Simulation summary

Formula	Case	Functional	Remark	ΔVL on adsorption with respect to the adsorbate-free substrate [eV]
ZrO$_2$(-111) (monoclinic, hydroxylated, bridging OH at 4.5 nm⁻²)	intact adsorbed NMe3, adsorption density 0.75 nm⁻²	r2SCAN on r2SCAN+rVV10 geometries	-	-0.32
hydroxylated monoclinic HfO$_2$(-111) surface (2.3 terminal OH/nm², 2.3 bridging OH/nm²)	adsorbed product of the step O-Hf(NEtMe)3* + O → O-Hf(NEtMe)2(NMeCHMe)* + OH (earlier: Hf(NEtMe)4 binds at O-H and loses NEtMe as HNEtMe), adsorption density 0.76 nm⁻²	r2SCAN on r2SCAN+rVV10 geometries	the product may have lower forms	-0.64
amorphous SiO$_2$ surface at a coverage of 4.1 OH per nm²	adsorbed product of the step O-H* + O-NbCl4* → (O)2NbCl3* + HCl (earlier: NbCl5 binds at O-H and loses Cl as HCl), adsorption density 0.69 nm⁻²	r2SCAN on r2SCAN+rVV10 geometries	one small patch, and a learned potential made the glass; the surface is metastable, as it has a lower form; the product may have lower forms	0.11